With GGA-PBEsol, we obtain for SrGeCO (P3m1) (in the SrSnCO lattice) (remark: doubtful) a D(E) averaged from about 0.2 eV below to about 0.2 eV above EF of 0.056 states/eV per atom.
Calculations on CsCl-type YAu with r²SCAN yield a D(E) averaged from about 0.2 eV below to about 0.2 eV above EF of 0.525 states/eV per atom and a mean Fermi speed of 6.923 10⁵ m/s.
Calculations on PbBi (Pm-3m) with GGA-PBEsol yield a D(E) averaged from about 0.2 eV below to about 0.2 eV above EF of 0.584 states/eV per atom, a mean Fermi speed of 11.68 10⁵ m/s, a G_VRH of 8.27 GPa, a Young's modulus E in the Hill approximation of 23.54 GPa and a Poisson's ratio (Voigt–Reuss–Hill average) of 0.422.
Calculations on Zr3CN (R3c) (+1% biaxial strain in the (10-10) plane) with GGA-PBEsol yield a D(E) averaged from about 0.2 eV below to about 0.2 eV above EF of 0.771 states/eV per atom.
With DFT-LDA, we obtain for AuLi2AsTe4 (P-42m) a D(E) averaged from about 0.2 eV below to about 0.2 eV above EF of 0.436 states/eV per atom.
With r²SCAN, we obtain for a 2D form of Hf2TiSe3Te3 (under an in-plane biaxial strain of +1%) a D(E) averaged from about 0.2 eV below to about 0.2 eV above EF of 0.159 states/eV per atom.
With DFT-LDA, we obtain for Ac2ZnSn (Fm-3m) a D(E) averaged from about 0.2 eV below to about 0.2 eV above EF of 0.855 states/eV per atom and a mean Fermi speed of 3.733 10⁵ m/s.
Calculations on PtNiAl2 (P21) (+1.6% equibiaxial strain in (010), other strain components zero) with GGA-PBEsol (remark: doubtful) yield a D(E) averaged from about 0.2 eV below to about 0.2 eV above EF of 0.234 states/eV per atom.
With GGA-PBEsol, we obtain for a 2D form of TaWTe4 (under an in-plane biaxial strain of -2%) a D(E) averaged from about 0.2 eV below to about 0.2 eV above EF of 0.707 states/eV per atom, a strain-induced change in total energy of 9.715 meV per atom and an average in-plane stress σ2D (+ tensile, − compressive) of -2.183 N/m.
With GGA-PBE, we obtain for CoCuGeSi (Pm) (ε_[010] = +1.6%, uniaxial) a D(E) averaged from about 0.2 eV below to about 0.2 eV above EF of 0.350 states/eV per atom, a strain-induced change in total energy of 0.825 meV per atom and a uniaxial tensile stress (negative in compression) of 0.969 GPa.
With GGA-PBE, we obtain for Cd2AsF (P-6m2) a D(E) averaged from about 0.2 eV below to about 0.2 eV above EF of 0.126 states/eV per atom.
Calculations on CuPt-ordered GaAs0.5Sb0.5 (in the Al2AsSb lattice) with GGA-PBE (remark: doubtful) yield a D(E) averaged from about 0.2 eV below to about 0.2 eV above EF of 0.023 states/eV per atom.
With GGA-PBEsol, we obtain for Mn6InGaN2 (P4/mmm) (-1.5% (001) biaxial strain) a D(E) averaged from about 0.2 eV below to about 0.2 eV above EF of 0.765 states/eV per atom, a spin polarisation in the vicinity of the Fermi level of -33.73 %, a max. atomic spin moment ms of 2.207 Bohr magnetons, a strain-induced change in total energy of 7.808 meV per atom and a mean in-plane stress (negative in compression) of -8.150 GPa.
With WC, we obtain for LiNiOS (R3m) a D(E) averaged from about 0.2 eV below to about 0.2 eV above EF of 0.588 states/eV per atom and a mean Fermi speed of 2.727 10⁵ m/s.
With r²SCAN+D3(BJ), we obtain for NaGaSeTe (P-6m2) a D(E) averaged from about 0.2 eV below to about 0.2 eV above EF of 0.770 states/eV per atom.
With GGA-PBEsol, we obtain for PdPtSi2 (Pmc21) (in the PdNiSi2 lattice) a D(E) averaged from about 0.2 eV below to about 0.2 eV above EF of 0.230 states/eV per atom.